compound, system, method, remark, result
gas-phase reaction RuO4 + Si(OH)(NH2)3 → RuO3(OSi(NH2)3)(OH), second reactant: a molecular model of a silanol on nitride; surface modeled: silicon nitride, PW6B95-D3(BJ)//ωB97X-D3(BJ), not checked against measurements, activation enthalpy at 298 K relative to the separated reactants on the singlet surface 111.5 kJ/mol
gas-phase reaction SeH2 + NH3 → SeH(NH2) + H2, -, ωB97M-V//PBE0-D3(BJ), not checked against measurements; the barrier from the reactants' complex may be much higher, "one-step barrier height in enthalpy at 298 K with respect to the free reactants 304.5 kJ/mol; Δ‡G (one step, 298 K, 1 bar, from separated reactants) 347 kJ/mol; Δ‡G (one step, 500 K, 1 bar, from separated reactants) 376 kJ/mol; Δ‡G (one step, 700 K, 1 bar, from separated reactants) 405 kJ/mol"
gas-phase reaction SiCl3N(CH3)2 → CH3NCH2 + SiHCl3, -, optB88-vdW//PBE0-D3(BJ), the same calculation in ωB97M-V missed its lab check on main-group barriers, activation enthalpy of an individual reaction step at 298 K 284.1 kJ/mol
gas-phase reaction InCl2(NEt2) → InHCl2 + EtN=CHMe, -, r²SCAN-D4//PBE0-D3(BJ), not checked against measurements, single-step barrier height in enthalpy at 298 K 128.7 kJ/mol